Simulation summary

Formula	Symmetry	System	Method	Calculated band gap [eV]
TiSHCl	R3m	-1.6% biaxial strain in the (0001) plane	B1WC	2.28
PdAl2	Fm-3m	-1% isotropic strain within the (110) plane	HSE12s	0.00
Pb3SnHf2O9	P4/mmm	at p = 1.5 GPa	DFT (LDA)	2.39
triclinic CaGe2O5	-	-	hybrid DFT (HSE06)	4.58
Al7P4Sb3	R3	-3% isotropic strain within the (11-20) plane	SG4	0.67
Ag2CdGeTe3S	Cm	Cm order with 67% unlike pairs	TPSSh	0.56
C10H6O6	C2/c	at p = 3 GPa	DD-PBE0	4.32
CsNa2P	Fm-3m	-	DFT (LDA)	0.82
Ti3STe5	P3m1	+1% biaxial strain in the (0001) plane	HSE06+D3(BJ)	0.00
Cu2HgSnTe4	I-42m	-	SOGGA	0.00
C4H5NO4S	P-1	-	r2SCAN+D3(BJ)	3.94
TiRh2Al5	Cm	+0.8% strain applied along the [001] axis	hybrid DFT (HSE06)	0.00